Calculated properties

Sc2ZrPd3 [Immm] by PET-OMat-S (machine-learned potential) => ω_max(Γ) of the simulation cell 212.2 cm^-1
La2MnO4 [I4/mmm], at 16 GPa by hybrid DFT (HSE06) => ω_max(Γ) of the simulation cell 724.1 cm^-1, maximum spin magnetic moment on a single atom 2.643 Bohr magnetons
ZrHf2GeO8 [I-4, #82] by r2SCAN+D3(BJ) => ω_max(Γ) of the simulation cell 773.9 cm^-1, ΔH_mix relative to Zr3GeO8 (I-42m) and Hf3GeO8 (I-42m) -0.400 meV per atom
CdSnGeZnO4 [Pm, #6] by hybrid DFT (HSE06) => ω_max(Γ) of the simulation cell 625.4 cm^-1
AlGaIn2AsP3 [Cm, #8] by MACE-MPA-0+D3(BJ) (machine-learned potential) => ω_max(Γ) of the simulation cell 405.2 cm^-1, ΔH_mix relative to In2GaAlAs4 (Cm) and In2GaAlP4 (Cm) -3.497 meV per atom
AlGaMgSe2STe [P1, #1] by N12 => ω_max(Γ) of the simulation cell 414.7 cm^-1, ΔH_mix relative to MgGaAlSe3Te (P1) and MgGaAlS3Te (P1) 2.454 meV per atom
Eu3Zn2Ga intermetallic [P4/mmm, #123] by PET-OMat-S (machine-learned potential) => ω_max(Γ) of the simulation cell 114.6 cm^-1
cadmium vanadium oxide (Cd2VO4) [C2/m, #12] by hybrid DFT (HSE06) => ω_max(Γ) of the simulation cell 726.1 cm^-1, maximum spin magnetic moment on a single atom 0.866 Bohr magnetons
La4Te2Se2HF3 [Cm, #8] by hybrid DFT (HSE06) => ω_max(Γ) of the simulation cell 940.2 cm^-1, ΔH_mix relative to La2TeSeH2 (P-6m2) and La2TeSeF2 (P-6m2) 2.826 meV per atom
V6Mo3Mn2Cr intermetallic [Cmmm, #65] by SevenNet-0 (machine-learned potential) => ω_max(Γ) of the simulation cell 260.5 cm^-1, ΔH_mix relative to V2MoCr (P4/mmm) and V2MoMn (P4/mmm) -2.672 meV per atom
Ni4In7Sn intermetallic [P-43m, #215] by DFT (r2SCAN) => ω_max(Γ) of the simulation cell 194.7 cm^-1
gold arsenide (Au3As) [Pm-3m, #221] by r2SCAN+D3(BJ) => ω_max(Γ) of the simulation cell 237.3 cm^-1
magnesium vanadium bromide (MgVBr4) [P2/m, #10] by r2SCAN+D3(BJ) => ω_max(Γ) of the simulation cell 287.3 cm^-1, maximum spin magnetic moment on a single atom 2.698 Bohr magnetons
ZnCdAl4O8 [C2/m] by DFT (r2SCAN) => ω_max(Γ) of the simulation cell 744.8 cm^-1
CaAuP [Cmcm] by DFT-PBEsol => ω_max(Γ) of the simulation cell 331.2 cm^-1
Zr2TaN3 [C2/m] by PET-OMAD-S (machine-learned potential) => ω_max(Γ) of the simulation cell 561.5 cm^-1